Task: estimate the r²SCAN+U result for Ag$_2$NiCl$_4$ (silver nickel chloride) (Cmmm, No. 65).
Answer: electron m* (∥ c) 2.1 m_e and electron m* (∥ a) 21 m_e

Task: estimate the r²SCAN+rVV10 result for Sr4GeSe5 (I4).
Answer: in-plane electron effective mass m*$_{ab}$ 0.44 m_e and electron m* (∥ c) 0.46 m_e

Task: estimate the r²SCAN+rVV10 result for triclinic C9H11CdClN6O (P-1).
Answer: electron mass 11° off the [1$\bar{1}$$\bar{1}$] direction 41 m_e

Task: estimate the DFT (r2SCAN) result for AlNpO$_3$ (aluminum neptunium oxide) (R$\bar{3}$c, No. 167).
Answer: in-plane electron effective mass m*$_{ab}$ 1.4 m_e and electron m* (∥ c) 1.4 m_e

Q: What does r²SCAN+U+rVV10 give for Mo$_3$N$_2$Cl$_{11}$ (Pca2$_1$, No. 29)?
A: The electron m* (∥ c) is 15 m_e, the electron effective mass along [010] is 27 m_e and the electron m* (∥ a) is 39 m_e.

Q: What does DFT (r2SCAN) give for CuMgTi(PO$_4$)$_3$ (R3c, No. 161)?
A: The in-plane electron effective mass m*$_{ab}$ is 12 m_e and the electron m* (∥ c) is 18 m_e.

Task: estimate the r²SCAN+rVV10 result for C$_{10}$H$_{16}$Ag$_2$Br$_4$N$_4$ (P2$_1$/c, No. 14).
Answer: electron effective mass along [010] 2.7 m_e, electron mass 8° off the [101] direction 5.9 m_e and electron mass 14° off the [10$\bar{1}$] direction 16 m_e

Task: estimate the r²SCAN+rVV10 result for CsC3N3Se3 (C2/c).
Answer: conduction-band effective mass along the [101] axis 0.23 m_e and electron mass 22° off the [10$\bar{1}$] direction 31 m_e

Q: What does r²SCAN+rVV10 give for Ba$_2$MgBiAs (barium magnesium bismuth arsenide) (Cmc2$_1$, No. 36)?
A: The electron m* (∥ c) is 0.19 m_e, the electron m* (∥ a) is 0.23 m_e and the electron effective mass along [010] is 0.26 m_e.

Task: estimate the r²SCAN+rVV10 result for Rb$_2$NpSnTe$_4$ (rubidium neptunium tin telluride) (P2/m, No. 10).
Answer: electron m* (∥ a) 1.9 m_e and electron effective mass along [010] 4.5 m_e

Q: What does DFT (r2SCAN) give for copper difluoride (Pbcn, No. 60)?
A: The electron effective mass along [010] is 1.9 m_e, the electron m* (∥ a) is 20 m_e and the electron m* (∥ c) is 26 m_e.

Q: What does r²SCAN+rVV10 give for BiSbO$_3$ (R$\bar{3}$, No. 148)?
A: The in-plane electron effective mass m*$_{ab}$ is 1.2 m_e and the electron m* (∥ c) is 0.69 m_e.